DFT results

orthorhombic SrV2O5 [Pmmn, orthorhombic] was studied in r2SCAN+U (remark: without scattering by spins), where its κph,a (300 K, r2SCAN+U BTE) equals 10.03 W/(m·K), its lattice contribution to the thermal conductivity along b at 300 K (Peierls–Boltzmann equation, r2SCAN with a Hubbard U correction) equals 7.08 W/(m·K), its lattice thermal conductivity along the c axis at 300 K (BTE, r2SCAN+U) equals 4.57 W/(m·K), its lattice thermal conductivity along the most conductive direction at 300 K (BTE, r2SCAN+U) equals 10.03 W/(m·K) and its κl,avg (300 K, isotopically pure, BTE, r²SCAN+U) equals 7.26 W/(m·K).
L12 AgAu3 was studied in G0W0 from r2SCAN, where its G0W0 electron lifetime at 2 eV equals 16.6 fs, its mean free path for inelastic scattering of 2 eV electrons at the G0W0 level equals 25.6 nm, its mean free path for inelastic scattering of 5 eV electrons at the G0W0 level equals 4.8 nm, its τh at 2 eV (G₀W₀) equals 29.7 fs and its inelastic mean free path (IMFP) of 2 eV holes from G₀W₀ equals 12.8 nm.